formula; system; theory; remark; electronic energy of the transition state relative to the separated reactants (Ge-O forms, H-O forms, Ge-H breaks, O-O breaks and H transfer) [kJ/mol]
aqueous oxidation of the Ge-H bond of GeH2(GeH3)-H (a cluster model of germanium) by H2O2 with F⁻; 3 additional explicit water molecules, 1 M preassociated etchant, single-step oxidation; ωB97M-V/SMD//B3LYP-D4; "this method missed its lab check; probably too high, as this functional overestimates saddles with a long O-O bond"; 132.0